At the PET-MAD-S 1.6 (machine-learned potential) level, In2Al3As4Sb in R3m shows an atomic volume of 26.3 Å^3/atom.
Experiment gives ZrC (Fm-3m) a mean surface energy of 0.9 J/m². At the PET-MAD-S 1.6 (machine-learned potential) level, a (11-20)-oriented ZrC surface in R3m (6.6 Å slab) shows a surface energy per unit area of 2.43 J m-2.
According to HSE06, a (11-20)-oriented PbSnSTe surface in R3m (6.6 Å slab) has a calculated lowest direct band-gap energy E_dir of 1.079 eV.
According to PBE, a (110)-oriented ordered PbTe0.5S0.5 surface in P4/mmm (9.5 Å slab) has a surface energy per unit area of 0.16 J m-2.
According to PBEsol, In replacing Al in GaAlO3 in P-1 (site fraction 1/6) has an a-axis length of 3.014 Å, a lattice constant b of 5.778 Å, a c of 6.267 Å, an avg. dopant–NN distance (6 neighbors) of 2.144 Å and a volumetric strain based on volume per atom of 3.842 %.
At the vdW-DF-cx level, a sheet of In2Te3 in R-3m (1 layer) shows a D(E) averaged from about 0.2 eV below to about 0.2 eV above EF of 0.392 states/eV per atom.
Experimentally, undoped MgTiO3 (geikielite, R-3) has a band gap of 3.7 eV. At the HSEsol level, N substituting for O in geikielite (MgTiO3) in R-3 (16.7% N) (remark: doubtful) shows a calculated widest DOS gap near the Fermi level EF of 2.219 eV.
According to HSE06@PBE, SnGe2Te3 in Cm has a calculated lowest direct band-gap energy E_dir of 0.571 eV.
At the PBEsol level, a (110)-oriented NiCuAl2 surface in P4/mmm (4.1 Å slab) shows a D(E) averaged from about 0.2 eV below to about 0.2 eV above EF of 0.375 states/eV per atom.
At the LDA level, a neutral vacant Hf site (site 2 of 3) in Hf3WAl2C2 in P3m1 (periodic cell with 32 atoms) shows a D(E) averaged from about 0.4 eV below to about 0.4 eV above EF of 0.467 states/eV per atom.
According to optB88-vdW, Ni2Ge3 in P-3m1 has a D(E) averaged from about 0.2 eV below to about 0.2 eV above EF of 0.537 states/eV per atom.
When AlNi (B2, Pm-3m) is measured, the density is 5.9 g/cm³ (approximate). At the PBE level, AlNi in C2/m shows a ρ of 5.470 g/cm^3, a nearest-neighbor distance averaged over all atoms of 2.420 Å, an a-axis length of 11.63 Å, a lattice constant b of 3.985 Å, a c of 6.656 Å and an interaxial angle β in the conventional cell of 122.5 deg.
According to r2SCAN+rVV10, a (110)-oriented tetragonal LaVO4 surface (10.5 Å slab) (remark: doubtful: it includes the strain energy of another functional's geometry) has a surface energy per unit area of 0.90 J m-2.
At the r2SCAN level, Mn replacing Hf in HfNb2 in P-3m1 (dopant: Mn, 25%) shows a D(E) averaged from about 0.4 eV below to about 0.4 eV above EF of 1.226 states/eV per atom.
According to PBE+D3(BJ), Mg2Cd4SSe5 in P3m1 has a calculated E_gap of 0.93 eV.
According to PBEsol, In3AlGa2Sb6 in C2 has a formation enthalpy of -0.08 eV per atom.